First-principles data

At the DFT-HSE06 level, Mg migration by the interstitial mechanism in BAs [F-43m] (zinc-blende, charge +2) shows a 3D migration energy barrier E_m of 2.14 eV.

At the DFT-r2SCAN level, tetragonal MgTiZn₂ (0 0 1) [No. 123] (MgTi termination above 2 Zn and, on the other side, 2 Zn termination above MgTi) shows a mean surface excess energy per unit area of 1.51 J/m2 and an isotropic part of the mean tensile surface stress of 1.6 N/m.

At the r²SCAN+rVV10 level, the (001) surface of Ba4Si2Te5Se3 [P1] (ending in Ba over Te) shows a mean surface excess energy per unit area of 0.43 J/m2 and an isotropic part of the mean tensile surface stress of 0.3 N/m.

At the r²SCAN+U level, rhombohedral Ba₂La₂CoTe₂O₁₂ (0001) [No. 148] (Ba termination above 3 O) shows an azimuthally averaged tensile surface stress of 0.2 N/m.

At the DFT-HSE06 level, monoclinic YAlSe₃ (2 0 1̄) [No. 6] (Se (out of AlSe₂) termination above Se and Y, from the bulk band edges) shows an E_vac − E_CBM of 3.20 eV.

According to r²SCAN+rVV10 with HSE06 band edges, europium at the lanthanum position (Eu(La)) in tetragonal LaPS₄ [No. 142] (Wyckoff 8b, (x, y, z) = (0, 0.25, 0.12)) has an emission linewidth at 300 K for hole capture by the -1 charge state of 0.29 eV.

At the DFT-r2SCAN level, orthorhombic BaCu₂O₃ (1 1 1) [No. 65] (O termination above Cu) shows a local moment on the copper atoms nearest the surface of 0.36 Bohr magnetons.

At the DFT-r2SCAN level, orthorhombic Y₃Ag₂Al₃ (0 1 0) [No. 63] (2 Y termination above 2 Al) shows an azimuthally averaged tensile surface stress of 0.4 N/m.

According to r²SCAN+rVV10 with HSE06 band edges, a Nd-for-Ag substitution in Ag2BeSnSe4 [#82] (site 2c at 0 0.5 0.25, in the growth that favours it most) (remark: further charges may be stable) has a formation energy with the Fermi level at midgap of 2.42 eV.

According to DFT-r2SCAN, a neutral boron monovacancy (V(B)) in orthorhombic WMn₂B₄ [No. 71] (4i site at (0, 0, 0.43), B-rich conditions) has a defect formation energy without geometry optimisation of 0.01 eV and a ΔM_net of 1.5 Bohr magnetons.

According to r²SCAN+rVV10, monoclinic CaGe₃S₄ [No. 6] has a nearest-neighbour Ge–S distance of 2.35 Å and a nearest-neighbour Ca–S distance of 2.84 Å.

According to r²SCAN+rVV10, monoclinic Sr₆AgN [No. 12] has an on-site magnetic moment m_N of 0.04 Bohr magnetons.